rev-vdW-DF2 predicts that MgSn3O4 [P4/mmm] has a volume of 16.6 Å³/atom.
r²SCAN gives the cesium sodium lanthanum chloride Cs<sub>2</sub>NaLaCl<sub>6</sub> [P4/mmm] (under 2 GPa) a volume of 31.0 Å³/atom.
GGA-PBEsol predicts that ordered Zr<sub>0.25</sub>Ti<sub>0.75</sub>Si [Pmmm] (uniaxially strained by -1% along [100]) has a volume of 15.0 Å³/atom.
SevenNet-l3i5 (machine-learned potential) predicts that Ir<sub>5</sub>NiGe<sub>3</sub>Si<sub>3</sub> [Imm2] has a volume of 15.0 Å³/atom.
MACE-MPA-0 (machine-learned potential) gives β-NaFeO2-type MgSnN<sub>2</sub> a volume of 14.4 Å³/atom.
GGA-PBE gives CaGa2 [P63/mmc] (at 2 GPa) a volume of 20.9 Å³/atom.
SevenNet-0 (machine-learned potential) predicts that the barium tantalum titanium oxide Ba<sub>3</sub>TaTi<sub>2</sub>O<sub>9</sub> [P4/mmm] has a volume of 13.6 Å³/atom.
MACE-MPA-0 (machine-learned potential) predicts that TiW intermetallic [Cmmm] (-3% biaxial strain parallel to (001)) has a volume of 15.6 Å³/atom.
GGA-PBE predicts that Hf<sub>2</sub>ZrGeO<sub>8</sub> [P2] has a volume of 13.4 Å³/atom.
GGA-PBE gives the yttrium neodymium oxide YNdO<sub>3</sub> [P3m1] a volume of 14.6 Å³/atom.
MACE-MPA-0 (machine-learned potential) predicts that CaTi<sub>2</sub>Pb<sub>2</sub> intermetallic [P4/nmm] (remark: doubtful: it relaxed to a cell whose proportions differ from the given one's by over 8%) has a volume of 26.2 Å³/atom.
GGA-PBE gives ordered Na<sub>0.5</sub>Li<sub>0.5</sub>TaO<sub>3</sub> [R3] a volume of 11.7 Å³/atom.